First-principles data

According to r2SCAN, the dilute limit of Cr doping in MgSi [#11] has a Cr solution enthalpy of 0.25 eV, a Cr dissolution enthalpy under solute-saturated conditions of 1.05 eV and a lattice volume change per dissolved chromium atom of -7.1 Å^3.
At the r2SCAN level, a dilute Cr solute in Ti2GeSi3 [Pmmn] shows a Cr solution enthalpy of 0.52 eV, a Cr dissolution enthalpy under solute-saturated conditions of 1.22 eV and a lattice volume change per dissolved chromium atom of -2.6 Å^3.
At the r2SCAN level, the dilute limit of Cr doping in pentaniobium trisilicide (Nb5Si3) [#140] shows a Cr solution enthalpy of -0.13 eV, a Cr dissolution enthalpy under solute-saturated conditions of 0.07 eV and a lattice volume change per dissolved chromium atom of -5.1 Å^3.
At the r2SCAN level, a dilute Cr solute in Ru5Rh [Cm] shows a Cr solution enthalpy of 0.02 eV, a Cr dissolution enthalpy under solute-saturated conditions of 0.56 eV and a lattice volume change per dissolved chromium atom of -0.8 Å^3.
According to PBEsol, a dilute Cr solute in Zr3N2 [R-3c] has a Cr solution enthalpy of 2.34 eV, a Cr dissolution enthalpy under solute-saturated conditions of 2.34 eV and a lattice volume change per dissolved chromium atom of -8.0 Å^3.
At the r2SCAN level, the dilute limit of Cr doping in Ta5NbC4 [#12] shows a Cr solution enthalpy of 0.74 eV, a Cr dissolution enthalpy under solute-saturated conditions of 0.74 eV and a lattice volume change per dissolved chromium atom of -3.1 Å^3.
According to r2SCAN, the dilute limit of Cr doping in Ta4SiC2 [#63] has a Cr solution enthalpy of 0.09 eV, a Cr dissolution enthalpy under solute-saturated conditions of 0.45 eV and a lattice volume change per dissolved chromium atom of -3.5 Å^3.
According to r2SCAN, the dilute limit of Cr doping in NbRe [#65] has a Cr solution enthalpy of 0.60 eV, a Cr dissolution enthalpy under solute-saturated conditions of 0.60 eV and a lattice volume change per dissolved chromium atom of -2.6 Å^3.